First-principles data

Q: What does r2SCAN meta-GGA give for Sc4PdAu2Zn (R-3m)?
A: The N(EF) including spin-orbit coupling is 0.57 per eV per atom.